Simulation summary

With DFT (PBEsol), we obtain for a (11-20) slab of Al3NP2 in P3m1 (5.4 Å thick film) an electron affinity of 4.68 eV.
With DFT (PBE), we obtain for NbCoTe2 (niobium cobalt telluride) in P21/c (remark: doubtful: it includes the strain energy of another functional's geometry) a formation energy per atom of -0.27 eV/atom.
Calculations on a (100) slab of TaVN2 (tantalum vanadium nitride) in Imm2 (7.2 Å thick film) with DFT (PBE) yield a WF of 4.27 eV.
Calculations on a 2D slab of SnO (tin oxide) in Pmn21 (3 monolayers) with HSEsol yield an electron affinity of 3.07 eV. In the lab, SnO (P4/nmm) shows an electron affinity of 3.8 eV (printed film about 4 nm thick, UPS).
Calculations on a (001) slab of CaBr2 (calcium bromide) (approximately 11 Å thick, with Sr on the outermost Ca sites) with DFT (PBE) yield a calculated smallest valence-to-conduction band gap at the same k-point of 4.083 eV.
With DFT (PBE), we obtain for a neutral Zn(Pd) center (site 1 of 2) in intermetallic Pd2Zn in Pnma (Pd-rich environment, 24 atoms per supercell) a formation enthalpy of 1.50 eV.
Calculations on a neutral O vacancy (site 4 of 6) in La2LuScO6 in Pm (30-atom cell, from the pure elements) with MACE-MPA-0 (machine-learned potential) yield a formation enthalpy of 5.25 eV.
Calculations on CuPbO2 in P4mm with rev-vdW-DF2 yield a Fermi velocity averaged over the Fermi surface of 4.686 10⁵ m/s.
With DFT (PBEsol), we obtain for Fe substituting for Ni (site 3 of 3) in PdNi3Si4 in Pm (1 in 12) a cell parameter a of 5.258 Å, a cell parameter along the b axis of 3.302 Å, a length of lattice vector c of 5.758 Å, an average distance from the dopant site to its 10 nearest neighbors of 2.487 Å and a change in cell volume per atom of -0.133 %.
With DFT (PBE), we obtain for ordered Cd0.5Zn0.5O in P3m1 a cell parameter a of 3.436 Å and a length of lattice vector c of 5.695 Å.
With DFT (PBEsol), we obtain for the (11-20) surface of R8 Ge in R-3 (12.3 Å film, hydrogen-capped) an E_surf with the bulk solid and H2 molecules as reference states of 0.497 J m-2.
Calculations on the (100) surface of Pb2SnSe3 in I4/mmm (8.6 Å film) with r2SCAN meta-GGA yield a surface energy σ of 0.23 J m-2.
With rSCAN, we obtain for a (11-20) slab of wurtzite AlSb in P63mc (6.5 Å thick film) a surface energy σ of 0.61 J m-2.
Calculations on a neutral N(i) center in β-Ge3N4 (42-atom supercell) with AM05 yield a net spin magnetic moment per cell of 1 Bohr magnetons and a largest on-site spin moment of 0.767 Bohr magnetons.
With PBE+D3(BJ), we obtain for a 2D slab of CdCl2-type NiI2 (layer number N = 1) (remark: not the ground state) a largest on-site spin moment of 1.232 Bohr magnetons.
Calculations on a (100) slab of ordered Ge0.5Si0.5O2 in Cmmm (12.3 Å thick film) with r2SCAN meta-GGA yield a surface energy σ of 1.33 J m-2.
Calculations on NbAs2 in C2/m with DFT-LDA yield a N(E) within ~0.2 eV of EF of 0.098 states/eV per atom.
Calculations on a neutral Br(Cl) center (site 2 of 2) in a sheet of Zr4N4Cl3Br (36-atom supercell) with r2SCAN meta-GGA (remark: doubtful) yield a VBM depth below vacuum of 6.81 eV.
With revTPSS, we obtain for a (0001) slab of SiO2 (approximately 9 Å thick, with Se on the outermost O sites) a VBM depth below vacuum of 6.59 eV.
With DFT (PBEsol), we obtain for ordered CoSi0.25Ge0.75 in Cm a lowest optical phonon frequency at Γ (imaginary shown as negative) of 122.7 cm⁻¹.
Calculations on the (100) surface of IrPtGe2 in Pmn21 (7.4 Å film) with r2SCAN+rVV10 yield a calculated band gap of 0.00 eV.
Calculations on intermetallic AuZnPt4 in Pm with DFT (PBEsol) yield a calculated band gap of 0.00 eV.
With PBE+D4, we obtain for anti-Ruddlesden-Popper Sr4Sb2O in I4/mmm (remark: doubtful: it includes the strain energy of another functional's geometry) a formation energy per atom of -1.55 eV/atom.
With r2SCAN+D3(BJ), we obtain for a sheet of Sn2SSe3 in Pc (1 layer) a calculated band gap of 1.26 eV.
Calculations on the (110) surface of quaternary Heusler VFeCoAl in F-43m (6.0 Å film) with SevenNet-0 (machine-learned potential) yield a surface energy σ of 2.03 J m-2.
Calculations on Ga2AlIn2As4Sb in Cm with r2SCAN meta-GGA yield a volume per atom of 26.2 Å3/atom.
With DFT (PBEsol), we obtain for a neutral V(Ti) center (next to 6 N) in Ti5CN4 in C2/m (30-atom supercell) a N(E) within ~0.4 eV of EF of 0.298 states/eV per atom.
With DFT (PBE), we obtain for a Nb(W) center in WReO6 (tungsten rhenium oxide) in P4/mmm (1 of 4 replaced) (remark: doubtful) a N(E) within ~0.4 eV of EF of 0.153 states/eV per atom.
With HSE06@PBE, we obtain for InGa2AlP4 in Cm a calculated band gap of 1.91 eV.
Calculations on a (010) slab of Sn4GeS3Te2 in R3m (4.2 Å thick film) with DFT (PBEsol) yield an electron affinity of 3.70 eV.
With DFT (PBE), we obtain for Sb2BiBrI2 in P21 a formation energy per atom of -0.23 eV/atom.
With vdW-DF, we obtain for a B(C) center (site 1 of 4) in HfTa4NbC6 (hafnium tantalum niobium carbide) in P2/m (1 of 12 replaced) a N(E) within ~0.4 eV of EF of 0.306 states/eV per atom.